First-principles data

With r2SCAN, we obtain for an O vacancy near the interface of orthorhombic HfO2(100) on amorphous Al2O3 (2.8 Å into the orthorhombic HfO2 from interface 2, at a site bonded to 4 Hf) (remark: one site in one model; the same calculation in HSE06 missed its lab check) an Et − EV (0/-1, o-HfO2) of 4.48 eV and an Et − EV (-1/-2, o-HfO2) of 4.79 eV.
With r2SCAN, we obtain for an O vacancy with 2 N in place of 2 O beside it near the interface of orthorhombic HfO2(100) on amorphous SiO2 (orthorhombic HfO2 side, distance to interface 1 = 0.7 Å) (remark: one site in one model; a metastable level in HSE06; the defect moves or rebonds away from this site; includes a wider rearrangement of the stack; the same calculation in HSE06 missed its lab check) an Et − EV (0/-1, o-HfO2) of 4.73 eV and an Et − EV (-1/-2, o-HfO2) of 4.38 eV.